compound & space group & functional & result \\
\hline
orthorhombic Al3BO6 & Pnma & r²SCAN & density ρ 3.78 g cm⁻³; energy relative to the most stable decomposition products 18 meV/atom; cohesive energy 6.52 eV atom⁻¹ \\
orthorhombic ruthenium tantalum oxide Ru2TaO6 & Cmmm & r²SCAN & density ρ 8.03 g cm⁻³; energy relative to the most stable decomposition products 59 meV/atom; cohesive energy 6.02 eV atom⁻¹; density of states at the Fermi energy 0.32 per eV per atom \\